Within LDA, a neutral nitrogen vacancy (site 8 of 8) in TiZr4Hf3N8 in Cm, #8 (relative to the pure elements, supercell of 48 atoms) (remark: doubtful: it includes the strain energy of another functional's geometry) is found to have a formation energy of 4.6 eV.
Within r²SCAN+D3(BJ)-ATM, a neutral cadmium vacancy (site 1 of 6) in ZnCd3S4 in P3m1, #156 (relative to the pure elements, supercell of 48 atoms) is found to have a formation energy of 4.5 eV.